Simulation summary

amorphous SiO2 between W(110) electrodes with 1.8 more O per nm², W atom (bonded to 1 O at 2.02 Å and 10 W at 2.67 to 3.21 Å; bonded to the added O; 4.4 Å into the electrode from the electrode's other outer plane) at interstitial O (3.6 Å into the electrode from the electrode's outer plane) in a stack by LAK ΔSCF on r2SCAN geometries (remark: atoms' shifts narrowly missed their lab check; one small model of the interface; the stack has a lower, rebuilt form) -> core-level W 4f7/2 binding energy (from the Fermi level, calibrated to one measured line) 31.39 eV, core-level W 4f binding-energy shift (relative to the mean line inside the electrode without the defect) 0.22 eV
monoclinic HfO2 (P21/c, #14), Mg substitutional on Hf adjacent to a Ti substitutional on Hf, net charge -2 e by r2SCAN (remark: such values missed their lab check) -> initial-state O 1s binding-energy shift from the perfect crystal (one atom 2.9 Å from the defect's centre, the highest in value of 3 sorts there) -0.68 eV, initial-state O 1s binding-energy shift from the perfect crystal (one atom 3.0 Å from the defect's centre) -0.59 eV, initial-state O 1s binding-energy shift from the perfect crystal (one atom 3.2 Å from the defect's centre) -0.36 eV, initial-state O 1s binding-energy shift from the perfect crystal (one atom 3.6 Å from the defect's centre) -0.39 eV, initial-state O 1s binding-energy shift from the perfect crystal (one atom 3.9 Å from the defect's centre) -0.88 eV, initial-state O 1s binding-energy shift from the perfect crystal (one atom 4.1 Å from the defect's centre, the lower in value of 2 sorts there) -0.86 eV
diamond (C), Mg substitutional adjacent to a H interstitial defect, charge 0, Cs symmetry, local vibrational mode: the highest of 2, mainly a stretch of C-H by RPBE at r2SCAN's lattice (remark: may depend on the cell's size and k-points; rough, as the stretch pulls hard on its neighbours) -> harmonic wavenumber 3351 cm-1
isolated Na atom on substrate-free 1H-WS2 single layer with a through-thickness S divacancy, one S atom missing from each face at the same lateral site, where the adatom comes to rest by r2SCAN+rVV10 -> shortest Na-S distance 3.21 Å
gas-phase protolysis Ru(MeCp)2 + HCl → Ru(MeCp)Cl + MeCpH, MeCpH: 1-methylcyclopentadiene by transition-state theory with Eckart tunneling on ωB97M-V//ωB97X-D3(BJ) (remark: this method missed its lab check on rates) -> log10 of the reaction probability per collision (100 °C, high-pressure limit) -23.8, log10 of the reaction probability per collision (200 °C, high-pressure limit) -19.5, log10 of the reaction probability per collision (300 °C, high-pressure limit) -16.7, log10 of the reaction probability per collision (400 °C, high-pressure limit) -14.8
Si on the Ru site at the coincidence interface between RuAl(110) and Ta-terminated TaN(0001) in the WC structure, solute on the most open Ru site, one per 1.51 nm², 6:10 cell match, 24.7° rotation, TaN strain 1.6% and -0.5% by r2SCAN (remark: not checked against measurements; an idealized interface, with no sites tried inside the TaN; a lower, rearranged form isn't counted) -> segregation energy from a substitutional site in bulk RuAl (negative if bound) -0.05 eV
BN (P63/mmc), layered hexagonal structure, in tension along [10-10], other stresses relaxed by optB88-vdW -> true tensile stress (at 1% tensile strain) 8.17 GPa, true tensile stress (at 2.5% tensile strain) 19.9 GPa, true tensile stress (at 5% tensile strain) 37.8 GPa, true tensile stress (at 7.5% tensile strain) 53.3 GPa, true tensile stress (at 10% tensile strain) 66.7 GPa, true tensile stress (at 12.5% tensile strain) 76.4 GPa
interstitial germanium impurity in amorphous hydrogenated silicon-rich nitride (SiN:H, 13% H), charge state q = 0, lowest-energy site per supercell, averaged over supercells by r2SCAN+rVV10 on r2SCAN geometries (remark: not checked against measurements; the glass is a bond-switching model) -> solution energy (against bulk Ge) 0.85 eV, solution energy (against a free Ge atom) -3.21 eV